DFT results

beta-Al2TiO5 [Cmcm], Ir substituting for Al, 1 in 12 / DFT-HSE06 / ΔE_sub 7.40 eV
rocksalt lead selenide [Fm-3m], Ca substitutional on Pb (CaPb), 1 in every 16 substituted / AM05 (remark: doubtful: it includes the strain energy of another functional's geometry) / ΔE_sub -2.89 eV
ZrTiSn2Se8 [P3m1], Bi substituting for Sn (site 2 of 2), 1 in 6 / PET-OMat-S+D3(BJ) (machine-learned potential) / ΔE_sub 0.96 eV
Ca8BiSb5 [I-4], Sn substituting for Sb (site 1 of 2), 1 in 10 / SCAN (remark: doubtful: it includes the strain energy of another functional's geometry) / ΔE_sub 1.17 eV
Li2O [Fm-3m], P substituting for Li, 1 in 32 / DFT-HSE06 (remark: doubtful: it includes the strain energy of another functional's geometry) / ΔE_sub 5.15 eV
Al4Ga4As7Sb [Cm], Si substitutional on Al (SiAl) (site 4 of 4), 1 in every 8 substituted / DFT (LDA) (remark: doubtful: it includes the strain energy of another functional's geometry) / ΔE_sub 1.68 eV
BaRhIrSn2 [I-4m2], Sr substituting for Ba, 1 in 5 / PET-OMat-S (machine-learned potential) / ΔE_sub -0.02 eV
V2TiBaO8 [P-3m1], Br substitutional on O (Br_O) (1-fold site), 1 in every 24 substituted / DFT-HSE06 (remark: doubtful: it includes the strain energy of another functional's geometry) / ΔE_sub 1.86 eV
Ga4AlAsSb4 [R3m], Cd substituting for Al, 1 in 4 / DFT-r2SCAN / ΔE_sub 0.88 eV
W2MoAl8 [C2/m], Hg substituting for Al (next to 7 Al and 5 W), 1 in 24 / optPBE-vdW (remark: doubtful: it includes the strain energy of another functional's geometry) / ΔE_sub 2.33 eV
Al6CoLa [P4/mmm], Zn substitutional on Al (ZnAl) (5-fold site), 1 in every 24 substituted / DFT-r2SCAN / ΔE_sub -0.21 eV
rhombohedral bismuth ferrite, Cl substitutional on O (ClO), 1 in every 18 substituted / DFT-PBEsol / ΔE_sub 2.05 eV